DFT results

Within r2SCAN, La$_{6}$SnBi (P4/mmm, #123) is found to have a resistivity times mean free path along worst axis of 14.5 ×10⁻¹⁶ Ω m². Pt$_{2}$AgAu (R$\bar{3}$m, #166) was studied in r2SCAN, where its resistivity times mean free path along worst axis equals 14.8 ×10⁻¹⁶ Ω m².